Simulation summary

r2SCAN run on trigonal intermetallic Th3RhIr2Sn3 [P3m1, #156] finished: volume = 25 Å³/atom
r2SCAN run on BaSrSb [I4/mmm] finished: volume = 41 Å³/atom